According to PET-MAD-S 1.6 (machine-learned potential), Cd4SeSPo2 (space group I-4) has a transverse speed of sound in a polycrystal of 1.440 km/s and an elastic Debye temperature of 151.9 K.
According to r2SCAN meta-GGA, Pb3ZnSTe2Se (space group Pm) has a transverse speed of sound in a polycrystal of 1.355 km/s and an elastic Debye temperature of 143.1 K.
According to r2SCAN meta-GGA, ZnHgSe2 (space group Cm) has a transverse speed of sound in a polycrystal of 1.688 km/s and an elastic Debye temperature of 190.7 K.
At the DFT (PBEsol) level, Pd3Te2Se2 (space group Cm) shows a transverse speed of sound in a polycrystal of 1.719 km/s and an elastic Debye temperature of 210.1 K.
At the r2SCAN meta-GGA level, PtNi8 (space group I4/mmm) shows a transverse speed of sound in a polycrystal of 3.044 km/s and an elastic Debye temperature of 453.2 K.
According to DFT (PBEsol), NbNO (space group I41md) has a transverse speed of sound in a polycrystal of 3.446 km/s and an elastic Debye temperature of 490.9 K.
At the DFT (PBEsol) level, CuBSe2 (space group Pna21) shows a transverse speed of sound in a polycrystal of 3.052 km/s and an elastic Debye temperature of 396.1 K.
At the DFT (PBEsol) level, Nb3GaN (space group Cmcm) shows a transverse speed of sound in a polycrystal of 3.479 km/s and an elastic Debye temperature of 477.3 K.
According to PET-OMAD-S+D3(BJ) (machine-learned potential), Na2LiCa6N3Te3 (space group C2/m) has a transverse speed of sound in a polycrystal of 3.516 km/s and an elastic Debye temperature of 425.1 K.
According to PET-OMat-S (machine-learned potential), Ba2EuCu6Al3 (space group C2/m) has a transverse speed of sound in a polycrystal of 1.969 km/s and an elastic Debye temperature of 233.5 K.
According to DFT (PBEsol), V4Co4SiGe3 (space group P-43m) has a transverse speed of sound in a polycrystal of 3.731 km/s and an elastic Debye temperature of 522.8 K.
According to SevenNet-0 (machine-learned potential), CaMg4NbO6 (space group C2/m) has a transverse speed of sound in a polycrystal of 3.627 km/s and an elastic Debye temperature of 547.3 K.
According to DFT (PBEsol), Tl5Cl3Br2 (space group C2/m) has a transverse speed of sound in a polycrystal of 0.983 km/s and an elastic Debye temperature of 102.5 K.
At the PET-OMat-S (machine-learned potential) level, Sc4SbTe2S2 (space group C2/m) shows a transverse speed of sound in a polycrystal of 2.651 km/s and an elastic Debye temperature of 301.9 K.
According to DFT (PBEsol), CoCu (space group P4/nmm) has a transverse speed of sound in a polycrystal of 2.934 km/s and an elastic Debye temperature of 441.1 K.
At the r2SCAN meta-GGA level, V5Co8 (space group R-3m) (remark: doubtful) shows a transverse speed of sound in a polycrystal of 3.405 km/s and an elastic Debye temperature of 494.2 K.
At the PET-OMat-S (machine-learned potential) level, Ir8AgPtCu2 (space group Imm2) shows a transverse speed of sound in a polycrystal of 2.239 km/s and an elastic Debye temperature of 306.8 K.
According to PET-MAD-S 1.6 (machine-learned potential), Sn2PbGeSeTe3 (space group Pm) has a transverse speed of sound in a polycrystal of 1.572 km/s and an elastic Debye temperature of 164.6 K.
According to MACE-MPA-0 (machine-learned potential), Ta5VPt2 (space group P-4m2) has a transverse speed of sound in a polycrystal of 2.540 km/s and an elastic Debye temperature of 331.3 K.
At the DFT (PBEsol) level, Mn4FeNi5 (space group P4/mmm) shows a transverse speed of sound in a polycrystal of 2.634 km/s and an elastic Debye temperature of 389.2 K.
According to r2SCAN meta-GGA, Cr2SbTe6 (space group P-31m) (remark: not the ground state) has a transverse speed of sound in a polycrystal of 1.375 km/s and an elastic Debye temperature of 150.2 K.
At the PET-OMat-S (machine-learned potential) level, Ni3Fe4Cu (space group Cmmm) shows a transverse speed of sound in a polycrystal of 3.047 km/s and an elastic Debye temperature of 451.0 K.
At the PET-OMat-S (machine-learned potential) level, Hg3Zn3SeS3Te2 (space group Cm) shows a transverse speed of sound in a polycrystal of 1.716 km/s and an elastic Debye temperature of 190.4 K.
According to PET-MAD-S 1.6 (machine-learned potential), Cu2Al2S2TeSe (space group Pm) has a transverse speed of sound in a polycrystal of 2.505 km/s and an elastic Debye temperature of 301.4 K.
At the DFT (PBEsol) level, WCo8 (space group I4/mmm) shows a transverse speed of sound in a polycrystal of 3.349 km/s and an elastic Debye temperature of 503.6 K.
According to SevenNet-l3i5 (machine-learned potential), Sr4Cu4Sb3As (space group I4mm) has a transverse speed of sound in a polycrystal of 1.695 km/s and an elastic Debye temperature of 191.2 K.
According to DFT-LDA, Li4CuNCl2 (space group Immm) has a transverse speed of sound in a polycrystal of 3.171 km/s and an elastic Debye temperature of 429.1 K.
According to MACE-MPA-0 (machine-learned potential), SrEu3Mg4Bi8 (space group Amm2) has a transverse speed of sound in a polycrystal of 1.703 km/s and an elastic Debye temperature of 177.7 K.
At the r2SCAN meta-GGA level, La4SnPbO10 (space group P2/m) shows a transverse speed of sound in a polycrystal of 2.902 km/s and an elastic Debye temperature of 402.0 K.
According to r2SCAN meta-GGA, Li6P2Te7Se (space group Pm) has a transverse speed of sound in a polycrystal of 1.441 km/s and an elastic Debye temperature of 156.4 K.
According to DFT (PBEsol), Sc6RuCo (space group I4/mmm) has a transverse speed of sound in a polycrystal of 2.528 km/s and an elastic Debye temperature of 311.9 K.
According to MEAM (force field), Fe2CoNi5 (space group Cmmm) has a transverse speed of sound in a polycrystal of 3.281 km/s and an elastic Debye temperature of 486.6 K.